| compound | theory | remark | result |
|---|---|---|---|
| P63/mmc WSe2(0001) on Imma MgB7(011) | r2SCAN+rVV10 | - | work of separation 0.611 J/m²; shortest distance across 2.27 Å; interface dipole -0.641 eV |
| GeS(001) (Pnma) with a K$_{3}$OI(110) (Pm$\bar{3}$m) overlayer | r2SCAN+rVV10 | - | work of separation 0.256 J/m²; shortest distance across 3.29 Å; interface dipole -2.06 eV |
| CdSe(110) (F$\bar{4}$3m) with a BN(0001) (P6$_{3}$/mmc) overlayer | r2SCAN+rVV10 | - | work of separation 0.230 J/m²; shortest distance across 3.41 Å; interface dipole -0.219 eV |
| InSb(110) (F$\bar{4}$3m) with a TiW(110) (Fd$\bar{3}$m) [bcc (110)] overlayer | r2SCAN+rVV10 | this method failed a lab check: work of separation | work of separation 2.48 J/m² |
| BiVO$_{4}$(11$\bar{1}$) (C2/c) with a TiH$_{2}$(101) (I4/mmm) overlayer | r2SCAN+rVV10 | this method failed a lab check: work of separation | work of separation 0.852 J/m² |
| La$_{2}$O$_{3}$(0001) (P$\bar{3}$m1) with a Cu$_{2}$MgSiS$_{4}$(110) (Pmn2$_{1}$) overlayer | r2SCAN+rVV10 | - | work of separation 0.674 J/m²; shortest distance across 1.90 Å; interface dipole 1.11 eV |
| CuGaTe$_{2}$(110) (I$\bar{4}$2d) with a V$_{8}$N(100) (P4$_{2}$/mnm) overlayer | r2SCAN+rVV10 | this method failed a lab check: work of separation | work of separation 2.61 J/m² |
| Fm-3m Cu(100) on P4/nmm BaHfN2(001), fit 2 | r2SCAN+rVV10 | this method failed a lab check: work of separation | work of separation 0.797 J/m² |